Computed values

YHCl2 (P63/mmc, hexagonal) was studied in r2SCAN+rVV10, where its m_e* in the ab plane equals 2.0 mₑ and its electron effective mass m_e* along the c direction equals 3.6 mₑ. Within r2SCAN, La5InS8 (lanthanum indium sulfide) (I-4, tetragonal) is found to have a m_e* in the ab plane of 0.98 mₑ and an electron effective mass m_e* along the c direction of 1.2 mₑ.